triclinic Ca₂FeRhO₆ (calcium iron rhodium oxide) [P-1, no. 2]; r2SCAN+U; d(log moment)/d(log volume) 0.22; bulk modulus under hydrostatic loading 170 GPa
orthorhombic V₅Ga intermetallic [Cmmm, no. 65]; DFT-r2SCAN; d(log moment)/d(log volume) 4.28; bulk modulus under hydrostatic loading 144 GPa
orthorhombic Sr₂CaAg intermetallic [Cmcm, no. 63]; DFT-r2SCAN; d(log moment)/d(log volume) -2.16; bulk modulus under hydrostatic loading 18.4 GPa
monoclinic Sr₃Rh₄Zn₂ intermetallic [C2/m, no. 12]; DFT-r2SCAN; d(log moment)/d(log volume) 6.51; bulk modulus under hydrostatic loading 72.4 GPa